crystal; space group; case; functional; result
KAlSb4; Pnma; temperature: 600, bands: hse06, carriers: electrons, doping: 19; AMSET without the carriers' screening of phonons (r²SCAN's bands fitted to HSE06's, with spin-orbit coupling); "polar optical phonon scattering rate of electrons in the pure crystal at 600 K 31.1 per ps; S (AMSET, n_e = 10¹⁹ cm⁻³, T = 600 K) -243 μV/K"
Ga4SnSb2Se; I-42m; -; AMSET without the carriers' screening of phonons (r²SCAN's bands fitted to HSE06's, with spin-orbit coupling); polar optical phonon scattering rate of electrons in the pure crystal at 600 K 13.2 per ps